{"compound": "O2 on CO-precovered Ru(0001) (5.9 CO/nm²)", "system": "surface cell area 1.02 nm²", "method": "optB88-vdW//rev-vdW-DF2", "remark": "the same calculation in rev-vdW-DF2 missed its lab check on clean surfaces; an adsorbed state may be short-lived", "ΔE_ads (negative for stable adsorption) [eV]": -2.28}
{"compound": "Co(CO)4 adsorbed on Si-terminated CoSi2(111) precovered with 2.7 N(CH3)2 per nm²", "system": "1.12 nm² cell", "method": "r2SCAN+rVV10//rev-vdW-DF2", "remark": "the same calculation in rev-vdW-DF2 missed its lab check on clean surfaces", "ΔE_ads (negative for stable adsorption) [eV]": -2.12, "adsorption energy penalty vs. the clean surface (positive = weaker binding) [eV]": -0.05}
{"compound": "H-precovered Mo(321) (10.8 H per nm²) with adsorbed MoO2I2", "system": "surface cell area 1.11 nm²", "method": "RPBE//rev-vdW-DF2", "remark": "the same calculation in rev-vdW-DF2 missed its lab check on clean surfaces; the layer rearranges into a higher form than its reference, and a lower one may exist; it may split as it lands", "ΔE_ads (negative for stable adsorption) [eV]": -2.70, "adsorption energy penalty vs. the clean surface (positive = weaker binding) [eV]": 2.11}